DFT results

Task: estimate the hybrid DFT (HSE06) result for technetium at a substitutional site in Si (silicon) (charge 0, spin 1/2, about D2d symmetry, nucleus: Si with 4 Si at 2.36 Å, 5.93 Å from the atom with the most spin, mean of 4 alike) (remark: the isotropic part lacks core polarization).
Answer: isotropic ²⁹Si hyperfine coupling a -1.08 MHz and axial ²⁹Si hyperfine coupling b (A∥ = a + 2b) -0.32 MHz

Q: What does r²SCAN+rVV10//rev-vdW-DF2 give for H2 adsorbed on Ru(0001) already carrying 6.9 CH3 adsorbates per square nanometre (1.02 nm² cell) (remark: the same calculation in rev-vdW-DF2 missed its lab check on clean surfaces; it may split as it lands)?
A: The change in adsorption energy from the clean surface (positive if weaker) is 0.16 eV.

Q: What does scalar-relativistic r²SCAN give for an isolated pair of neutral Li and Bi atoms (lowest electronic state found, spin-unrestricted)?
A: The expectation value of S² (0.4 Å apart) is 0.00, the expectation value of S² (0.45 Å apart) is 0.00, the expectation value of S² (0.5 Å apart) is 0.00, the expectation value of S² (0.6 Å apart) is 0.00, the expectation value of S² (0.7 Å apart) is 0.00 and the expectation value of S² (0.8 Å apart) is 0.00.

Task: estimate the r²SCAN+rVV10 result for atomic F adsorbed on clean Ir(111) (coverage 0.98 per nm²).
Answer: deformation energy of the surface 0.06 eV, interaction energy of the deformed adsorbate and surface -3.50 eV, nonlocal dispersion term of the adsorption energy -0.08 eV, zero-point energy change on adsorption 0.05 eV and highest harmonic wavenumber of the adsorbate 519 cm-1